cadmium aluminate (CdAl2O4) (R-3)
functional: r²SCAN
bulk modulus B0: 125 GPa